compound; system; method; remark; ⁷¹Ga quadrupole coupling constant (C_Q) [MHz]
Ga-Zn-O in the amorphous phase (Ga:Zn at. ratio 5:1); "Ga atom (bonded to 5 O; 3.23 Å from the defect) at interstitial H (charge -1; as a hydroxyl; nearest metals Ga at 2.4 Å, Ga at 2.5 Å, Ga at 2.9 Å, Ga at 3.0 Å and Ga at 3.2 Å)"; LAK on r2SCAN geometries; "such values missed their lab check; a learned potential made the glass; metals trap two of the electrons; includes a lasting rearrangement of the glass"; 20.4
In-Ga-O in the amorphous phase (In:Ga at. ratio 1:5); Ga atom (bonded to 4 O at 1.81 to 1.89 Å) (the lower in coupling of 2 such), sample 4, generated by quenching, no defect introduced; HSE06 on r2SCAN geometries; "such values missed their lab check; a learned potential made the glass"; 18.4